At the r2SCAN meta-GGA level, Gd2CI (R-3m) shows a formation energy of -0.9 eV/atom.
According to r2SCAN meta-GGA, NiZnGe (P4/mbm) has a formation energy of -0.2 eV/atom.
At the LAK level, open-framework Si (Si24) (Cmcm) shows a formation energy of 0.1 eV/atom.
According to r2SCAN meta-GGA, Mn2SnSe4 (Cmmm) has a formation energy of -0.7 eV/atom.
At the r2SCAN meta-GGA level, MgZr2In7 (P4/m) shows a formation energy of -0.2 eV/atom.
According to r2SCAN meta-GGA, Lu3Pt4Si4 (Immm) has a formation energy of -1.2 eV/atom.
According to r²SCAN+rVV10, AcPd3Au2 (P6/mmm) (non-spin-polarized) has a formation energy of -0.7 eV/atom.
At the r²SCAN+rVV10 level, La4Gd2Pb2C (I4/mmm) shows a formation energy of -0.5 eV/atom.